First-principles data

Q: What does r2SCAN-L give for Pb substituting for Al (next to 4 Ag and 8 Al) in Ag6Al5 (space group Cm) (1 in 15) (remark: doubtful: it includes the strain energy of another functional's geometry)?
A: The substitutional energy is 1.23 eV.

Task: estimate the DFT (r2SCAN) result for LaHg2(11-20) surface (space group No. 191) (10.0 Å thick film).
Answer: surface energy per unit area 0.92 J m⁻²

Task: estimate the DFT (r2SCAN) result for a neutral Ge_{i} center in WGeAs (space group No. 12) (36-atom supercell) (remark: doubtful: the result may have an error that comes from the set-up or the analysis).
Answer: largest displacement magnitude among host-lattice atoms 1.946 Å

Q: What does DFT (r2SCAN) give for Pb7S3Se4 (space group No. 12)?
A: The volume per atom is 28.2 Å^3/atom.

Q: What does hybrid DFT (HSE06) give for CuCd2GaTe2S2 (space group No. 5)?
A: The mean nearest-neighbour (NN) distance of tellurium for a coordination number of 4 is 2.725 Å and the mean nearest-neighbour (NN) distance of sulfur for a coordination number of 4 is 2.457 Å.

Q: What does DFT (r2SCAN) give for a neutral Si_{Ge} center (site 2 of 3) in ordered Sn0.375Si0.125Ge0.5 (space group No. 38) (32-atom supercell)?
A: The average outward displacement of the defect's nearest neighbors is -0.040 Å and the largest displacement magnitude among host-lattice atoms is 0.041 Å.

Task: estimate the hybrid DFT (HSE06) result for SrAsH(110) surface (space group No. 11) (6.3 Å thick film).
Answer: surface energy per unit area 0.31 J m⁻²

Task: estimate the WC result for RhPt8Al2(001) surface (space group No. 12) (11.8 Å thick film) (remark: doubtful: it includes the strain energy of another functional's geometry).
Answer: surface energy per unit area 2.20 J m⁻²

Q: What does DFT (r2SCAN) give for ScNiC2(100) surface (space group No. 129) (8.3 Å thick film)?
A: The N(E) within ~0.2 eV of EF is 0.444 states/eV per atom.

Task: estimate the hybrid DFT (HSE06) result for Zr3Mn3Ge2Si(10-10) surface (space group No. 189) (11.3 Å thick film).
Answer: net magnetization 0.98 μ_B/atom

Q: What does MS1 give for FeCo5Zn2(100) surface (space group No. 139) (9.8 Å thick film)?
A: The electron work function is 4.83 eV.

Q: What does rVV10 give for a neutral Mo vacancy (site 4 of 4) in Mo2SSe3 (space group Pmm2) (48-atom cell) (remark: doubtful: the moment doesn't fit the electron count, so bands are partly filled on this k-mesh)?
A: The calculated widest gap in the density of states around EF is 0.334 eV and the calculated E_gap (HOMO-LUMO) is 0.000 eV.

Task: estimate the DFT (PBEsol) result for Mg substituting for Ti in TiW7 (space group Im-3m) (1 in 4).
Answer: substitutional energy 2.81 eV

Q: What does hybrid DFT (HSE06) give for a neutral V_{La} center in LaNi3Zn2 (space group No. 191) (36-atom supercell, elemental reference states) (remark: doubtful: it includes the strain energy of another functional's geometry)?
A: The E_f is 1.13 eV.

Q: What does MACE-MPA-0 (machine-learned potential) give for a neutral V_{Al} center (site 2 of 2) in CaMg2Al2N4 (space group No. 8) (27-atom supercell, elemental reference states)?
A: The E_f is 7.10 eV.

Q: What does DFT (r2SCAN) give for Ti5NbCo6 (space group No. 71)?
A: The length of lattice vector a is 4.046 Å, the unit-cell parameter b is 6.533 Å, the c is 11.73 Å, the ρ is 7.346 g/cm^3, the average nearest-neighbour interatomic distance is 2.496 Å and the minimum distance between any two atoms is 2.445 Å.

Q: What does DFT (r2SCAN) give for the (10-10) surface of YAuIn (space group P-62m) (6.6 Å film)?
A: The surface energy per unit area is 1.37 J m⁻².

Q: What does hybrid DFT (HSE06) give for a Pb_{In} center (site 2 of 2) in In4Al3Sb7 (space group No. 44) (1/8 substitution) (remark: doubtful: it includes the strain energy of another functional's geometry)?
A: The substitutional energy is 1.25 eV.

Task: estimate the DFT (PBEsol) result for Ta5W4Pt(110) surface (space group No. 123) (6.9 Å thick film).
Answer: N(E) within ~0.2 eV of EF 0.947 states/eV per atom

Task: estimate the GW (G0W0@r2SCAN) result for a neutral Ti_{i} center in In2TiO5 (space group No. 63) (32-atom supercell).
Answer: calculated widest gap in the density of states around EF 1.438 eV and calculated E_gap (HOMO-LUMO) 0.815 eV

Task: estimate the hybrid DFT (HSE06) result for CdBe3Te4 (space group No. 121).
Answer: formation enthalpy -0.47 eV atom⁻¹

Task: estimate the HISS result for the (0001) surface of Ta2Co3Au2 (space group R-3m) (19.9 Å film) (remark: doubtful: the cells may be in different spin or electronic states, so their differences needn't come from the stated change).
Answer: electron work function 5.23 eV

Task: estimate the DFT (r2SCAN) result for the (10-10) surface of Ti3TaNb2Ru6 (space group P-3m1) (3.8 Å film).
Answer: surface energy per unit area 2.64 J m⁻²

Q: What does EV93 give for V2O3(100) surface (space group No. 12) (19.9 Å thick film)?
A: The N(E) within ~0.2 eV of EF is 0.598 states/eV per atom.